{"formula": "a-InGaZnO4 at a low density of 5.53 g/cm³", "case": "O atom (neighbours Ga at 1.80 Å (which has 4 O), Zn at 1.91 Å (4 O), Zn at 2.01 Å (4 O), Zn at 2.33 Å (4 O); 2.69 Å from the defect) at interstitial H (charge -1; as H on metal; nearest metals Zn at 1.7 Å, Zn at 1.9 Å, Zn at 2.1 Å, Ga at 2.7 Å and Zn at 2.7 Å)", "xc": "HSE06 on r2SCAN geometries", "remark": "such values missed their lab check; a learned potential made the glass; usually not the lowest form at this charge; the sign means little, as η is near 1", "quadrupole coupling C_Q of ¹⁷O [MHz]": -3.82, "field-gradient asymmetry η": 0.98}